First-principles data

* HfTiNi3W (R3m): LDA (remark: doubtful: it includes the strain energy of another functional's geometry) excess enthalpy over a mechanical mixture of F-43m HfTiNi4 and F-43m HfTiW4 99.53 meV/atom